formula	space group	case	theory	remark	result	observed
AsRh₆Si₃Sr	P6̄m2	(202̄1) face	r2SCAN meta-GGA	-	*CO adsorption energy ΔE from r2SCAN -2.51 eV	-
O₁₅Si₂Zr₆	Cm	-	r2SCAN meta-GGA	-	average volume per atom 11 Å^3/atom	-
Fe₁₃Ga₃	Amm2	-	r2SCAN meta-GGA	-	Wulff shape elongation 1.02; flatness of the Wulff polyhedron 1.02; percentage area of the main crystallographic form in the equilibrium habit 29 %; ⟨γ⟩_Wulff 2.112 J/m2; formation energy E_f of 5 nm NPs 0.118 eV atom⁻¹; sphericity of the Wulff shape 0.95	-
CoFeTc₂	F4̄3m	-	r2SCAN meta-GGA	-	calculated Eg 0.0 eV	-
C₂CoSc	P4/nmm	(111) face, nonmagnetic calculation	r2SCAN meta-GGA	-	surface energy per unit area 1.7 J/m2	-
Nb₇Ti	Im3̄m	-	r2SCAN meta-GGA	-	formation enthalpy 0.0 eV atom⁻¹	-
S₂Sc₂Te	Immm	-	HSE06 hybrid DFT	-	calculated minimum vertical gap between the valence and conduction bands 2.11 eV; calculated Eg^SOC 1.47 eV	-
CuGaGeS₄	I4̄	-	r2SCAN+rVV10	-	average volume per atom 20 Å^3/atom	-
CrB-type scandium monosilicide	-	H interstitial (Hᵢ)	r2SCAN meta-GGA	-	binding energy of a single interstitial H atom 0.19 eV; effective volume of one added hydrogen atom 0.1 Å3; ΔM_tot of the cell on adding one H atom 0.00 μ_B	-
NZn₂Zr₄	Fd3̄m	(100) face	r2SCAN+rVV10	-	surface energy per unit area 2.3 J/m2	-
antiperovskite AlNTi₃	-	compare: structure	DFT-LDA	-	volume in the local-density approximation 13.29 Å^3/atom; LDA formation energy -1.129 eV atom⁻¹	-
Ir₂Sc₇Te₂	Imm2	-	r2SCAN meta-GGA	-	average volume per atom 22 Å^3/atom	-
AlGaP₂	P4̄m2	(112) face	the study of adsorption in HSE06 (starting from r2SCAN's structures)	-	HSE06 adsorption energy of CO -0.54 eV	-
NbSiZr	Pnma	-	r2SCAN meta-GGA	-	K0 160 GPa	-
Y4Ga2O	I4/mmm	-	r2SCAN meta-GGA	-	modulus of rigidity (G) 52 GPa; elastic modulus 127 GPa	-
SiAs4S8	F-43m	(110) surface	r2SCAN+rVV10	-	surface energy per unit area 0.3 J/m2	-
Eu₃HgO	Pm3̄m	-	r2SCAN meta-GGA	-	net magnetization 4.5 μB/atom	-
Ta₂Te	P4/nmm	-	r2SCAN+D4	-	modulus of rigidity (G) 26 GPa; elastic modulus 69 GPa	-
Hf7OsO16	Fm-3m	-	r2SCAN0	-	average volume per atom 10 Å^3/atom	-
CsGaS₂-mC16	-	-	HSE06 hybrid DFT	-	calculated minimum vertical gap between the valence and conduction bands 4.31 eV; calculated Eg^SOC 4.30 eV	-
B₆O₁₃Zn₄	I4̄3m	-	HSE06 hybrid DFT	-	calculated minimum vertical gap between the valence and conduction bands 5.66 eV	band gap = 5.8 eV
Ca₄O₅Sr	R3̄m	-	HSE06 hybrid DFT	-	calculated minimum vertical gap between the valence and conduction bands 5.41 eV	-
barium bismuth tantalate	Cmc2₁	(110) face	r2SCAN meta-GGA	-	r²SCAN adsorption energy E_ads of molecularly adsorbed H₂ -0.11 eV	-
Ga₃MgTb	Cmcm	-	r2SCAN meta-GGA	4f moments left out	net magnetization 0.0 μB/atom	-